Computed values

compound  space group  functional  excess enthalpy over a mechanical mixture of P42/mnm LiO and P42/mnm NaO [meV/atom]
Na3LiO4  Amm2  MACE-MPA-0 (machine-learned potential)  23.82